* A-type La2O3, fluorine-for-oxygen substitution adjacent to a hafnium-for-lanthanum substitution, charge -1, spin 1/2, on the O site with 6 La at a mean 2.73 Å, about C1 symmetry, nucleus: La with 7 O at 2.32 to 2.79 Å, 6.68 Å from the atom with the most spin: DFT-HSE06 (remark: the cell is far too small for this state; the isotropic part lacks core polarization) principal ¹³⁹La hyperfine value (smallest in size) 20.6 MHz, principal ¹³⁹La hyperfine value (middle in size) 21.5 MHz, principal ¹³⁹La hyperfine value (largest in size) 21.6 MHz
* amorphous In-Ga-Zn-O (In:Ga:Zn = 2:3:1), O atom (bonded to 1 In and 2 Ga; 3.58 Å from the defect) at interstitial H (charge +1; as a hydroxyl; nearest metals Ga at 2.4 Å, Ga at 2.7 Å, Ga at 2.7 Å, Ga at 3.4 Å and In at 3.5 Å): DFT-r2SCAN (remark: such values missed their lab check; a learned potential made the glass) quadrupole coupling C_Q of ¹⁷O 5.09 MHz, field-gradient asymmetry η 0.54
* clean platinum (111) surface, ordered monolayer of the sulfonic acid C18H38O3S (R-SO3H → RSO3* + ½ H2, R = octadecyl), coverage 3.75 molecules nm⁻², 1 per surface cell: optB88-vdW on rev-vdW-DF2 geometries (remark: not checked against measurements; noisy by about 0.05 eV) work function of the uncoated surface 6.00 eV
* O vacancy near the interface of SiO2 on Si-strained Si0.75Ge0.25(001), 5.7 Å into the amorphous SiO2 from interface 1, total charge 0, reaction: Si-Si + a free H atom → Si• + H-Si, or a bridge of H: DFT-r2SCAN (remark: one path at one site in one model; not checked against measurements) reverse barrier 1.71 eV